{"formula": "magnesia", "sg": "Fm-3m", "case": "magnesium-site gadolinium", "xc": "r2SCAN with HSE06 band edges", "remark": "a further charge may be stable; this method missed its lab check", "most positive stable charge state [e]": 1, "minimum stable charge state [e]": 0.00}
{"formula": "4H-silicon carbide", "sg": "P6_3mc", "case": "silicon-site gallium, substitutional site 2b, coordination number 4 with C ligands, mean bond length at the site 1.89 Å", "xc": "r2SCAN with HSE06 band edges", "remark": "a further charge may be stable; this method missed its lab check", "most positive stable charge state [e]": 0.00, "minimum stable charge state [e]": -1}
{"formula": "ordered In0.75Al0.25As", "sg": "P-43m", "case": "indium-site zinc, ordered alloy", "xc": "DD-RSH-CAM", "remark": "this method missed its lab check", "most positive stable charge state [e]": 0.00, "minimum stable charge state [e]": -1}
{"formula": "zinc-blende gallium antimonide", "case": "antimony-site chlorine", "xc": "hybrid DFT (HSE06)", "remark": "a further charge may be stable", "most positive stable charge state [e]": 2}
{"formula": "cubic perovskite STO", "case": "strontium-site germanium", "xc": "r2SCAN with HSE06 band edges", "remark": "a further charge may be stable", "most positive stable charge state [e]": 2, "minimum stable charge state [e]": 0.00}
{"formula": "ceria (cerium dioxide)", "sg": "Fm-3m", "case": "interstitial copper atom", "xc": "DD-RSH-CAM", "remark": "a lower state may be missing; a charge may not be stable; a further charge may be stable; this method missed its lab check", "most positive stable charge state [e]": 3}
{"formula": "zinc-blende indium(III) antimonide", "sg": "F-43m", "case": "indium-site zirconium", "xc": "hybrid DFT (HSE06)", "remark": "this method missed its lab check", "most positive stable charge state [e]": 1, "minimum stable charge state [e]": 0.00}
{"formula": "cubic diamond (carbon)", "case": "interstitial palladium atom", "xc": "r2SCAN with HSE06 band edges", "remark": "a lower state may be missing; a further charge may be stable", "most positive stable charge state [e]": 2, "minimum stable charge state [e]": -2}
{"formula": "anatase TiO2", "sg": "I41/amd", "case": "N on O's site", "xc": "DD-RSH-CAM", "remark": "a further charge may be stable; this method missed its lab check", "most positive stable charge state [e]": 5, "minimum stable charge state [e]": -1}
{"formula": "α-AlF3", "sg": "R-3c", "case": "interstitial O", "xc": "hybrid DFT (HSE06)", "remark": "a lower state may be missing; this method missed its lab check", "most positive stable charge state [e]": 1}
{"formula": "alpha-quartz SiO2", "sg": "P3221", "case": "Re on Si's site", "xc": "hybrid DFT (HSE06)", "remark": "a further charge may be stable", "most positive stable charge state [e]": 2}
{"formula": "Zn_Mo defect in a free-standing 2H-MoS2 monolayer", "xc": "hybrid DFT (HSE06)", "maximum stable charge state [e]": 1, "lowest stable charge state [e]": -1}